Calculated properties

We ran r²SCAN on Al substituting for Sn (site 2 of 2) in TaPd12Sn3 in P4/mmm (1 in 6) and found that its D(E) averaged from about 0.4 eV below to about 0.4 eV above EF is 0.223 states/eV per atom. When neutral antisite Al on the vanadium sublattice (site 1 of 2) in AlV4MgC2 in P-6m2 (32-atom simulation cell) is calculated with v2-sregTM, the D(E) averaged from about 0.4 eV below to about 0.4 eV above EF is 0.608 states/eV per atom.